Calculated properties

We ran DFT-PBEsol on V$_{Al}^{×}$ (site 5 of 5) in In$_{3}$Al$_{5}$PAs$_{7}$ (space group R3m) (48-site supercell) (remark: doubtful: it relaxed to a cell whose proportions differ from the given one's by over 8%) and found that its total spin magnetic moment of the cell is 0.986 μB and its largest atomic spin magnetic moment is 0.156 μB.